Randomly placed Al vacancies in RuAl in Pm-3m (6.1 per 100 lattice sites, or 12% of the Al sites, atoms at rest, averaged over directions) was studied in PBEsol + Kubo-Greenwood (remark: not checked against measurements; run without spin, though such a defect may be magnetic), where its residual (zero-temperature) resistivity equals 39.0 μΩ·cm and its ρ_res/c (c = defect concentration) equals 6.4 μΩ cm per % of sites.